We ran r²SCAN+U shifted to the HSE06 gap on monoclinic KCd$_{2}$MoF$_{8}$ [No. 10] and found that its n$_{∞}$ is 1.55, its optical permittivity ε$_{opt}$ is 2.42, its RI at 589 nm is 1.57, its long-wavelength birefringence is 0.036, its birefringence value (Δn) at λ = 589 nm is 0.038 and its constringence is 47.
We ran r²SCAN+rVV10 shifted to the HSE06 gap on monoclinic Cs$_{2}$SiOSe$_{2}$ [No. 12] and found that its n$_{∞}$ is 1.87, its optical permittivity ε$_{opt}$ is 3.51, its RI at 589 nm is 1.93, its long-wavelength birefringence is 0.197, its birefringence value (Δn) at λ = 589 nm is 0.233 and its constringence is 22.
We ran r²SCAN+rVV10 shifted to the HSE06 gap on triclinic C$_{16}$H$_{8}$Br$_{2}$F$_{4}$N$_{2}$ [No. 2] and found that its n$_{∞}$ is 1.81, its optical permittivity ε$_{opt}$ is 3.26, its RI at 589 nm is 1.87, its long-wavelength birefringence is 0.472, its birefringence value (Δn) at λ = 589 nm is 0.542 and its constringence is 18.
When In3ThCl7 [Cm] is calculated with r²SCAN+rVV10 shifted to the HSE06 gap, the n$_{∞}$ is 2.04, the optical permittivity ε$_{opt}$ is 4.17, the RI at 589 nm is 2.14, the long-wavelength birefringence is 0.106, the birefringence value (Δn) at λ = 589 nm is 0.154 and the constringence is 14.
When TlAuBr2 [C2/m] is calculated with r²SCAN+rVV10 shifted to the HSE06 gap, the n$_{∞}$ is 2.27, the optical permittivity ε$_{opt}$ is 5.18, the RI at 589 nm is 2.39, the long-wavelength birefringence is 0.205, the birefringence value (Δn) at λ = 589 nm is 0.219 and the constringence is 15.
We ran r²SCAN shifted to the HSE06 gap on monoclinic Ce(SH)$_{2}$Br [No. 11] and found that its n$_{∞}$ is 1.96, its optical permittivity ε$_{opt}$ is 3.83, its RI at 589 nm is 2.00, its long-wavelength birefringence is 0.025, its birefringence value (Δn) at λ = 589 nm is 0.029 and its constringence is 35.
When CeFe3(BO3)4 [R32] is calculated with r²SCAN+U shifted to the HSE06 gap, the n$_{∞}$ is 1.91, the optical permittivity ε$_{opt}$ is 3.67, the RI at 589 nm is 1.99, the long-wavelength birefringence is 0.069, the birefringence value (Δn) at λ = 589 nm is 0.045 and the photon energy at which the direct absorption coefficient reaches 1 μm⁻¹ is 2.33 eV.
We ran r²SCAN shifted to the HSE06 gap on monoclinic PuTiO$_{5}$ [No. 12] and found that its n$_{∞}$ is 2.44, its optical permittivity ε$_{opt}$ is 5.95, its RI at 589 nm is 2.67, its long-wavelength birefringence is 0.419, its birefringence value (Δn) at λ = 589 nm is 0.698 and its photon energy at which the direct absorption coefficient reaches 1 μm⁻¹ is 2.61 eV.